First-principles data

When BaMg2N2 in P-3m1 is calculated with r2SCAN+rVV10, the enthalpy of formation is -0.80 eV per atom.